First-principles data

HSE06 predicts that VPd2Au2 (110) (space group I4/mmm) (slab thickness = 7.8 Å) has a calculated VBM–CBM gap of 0.00 eV.
PBEsol gives Zr5Rh4Cu (110) (space group P4/mmm) (slab thickness = 7.0 Å) a calculated VBM–CBM gap of 0.00 eV.
PBEsol predicts that Mg3Hf2TiN6 (100) (space group C2/m) (slab thickness = 19.8 Å) has a calculated VBM–CBM gap of 0.81 eV.
LDA+SOC gives rocksalt NpSe (110) (slab thickness = 10.1 Å) a calculated VBM–CBM gap of 0.00 eV.
r2SCAN predicts that the (100) surface of MgAuBiTe3 (space group P21/m) (8.4 Å film) has a calculated VBM–CBM gap of 0.00 eV.
r2SCAN predicts that the (100) surface of CaPtCuGa2 (space group I-4m2) (4.1 Å film) has a calculated VBM–CBM gap of 0.00 eV.
HISS gives the (110) surface of SrGeF6 (space group Fm-3m) (5.9 Å film) a calculated VBM–CBM gap of 8.65 eV.
HSE06 predicts that FeNb2S6 (space group C2/m) has a calculated VBM–CBM gap of 0.00 eV.
HSE06 predicts that LaCoAs2 (space group P4/nmm) has a calculated VBM–CBM gap of 0.00 eV.
r2SCAN gives BaLa2Zn3 (110) (space group P4/mmm) (slab thickness = 8.0 Å) a calculated VBM–CBM gap of 0.00 eV.
HSE06 gives the (110) surface of Fe2Pd3Au (space group P4/mmm) (7.7 Å film) a calculated VBM–CBM gap of 0.00 eV.
r2SCAN gives Y6GaTe5 (010) (space group C2/m) (slab thickness = 19.2 Å) a calculated VBM–CBM gap of 0.00 eV.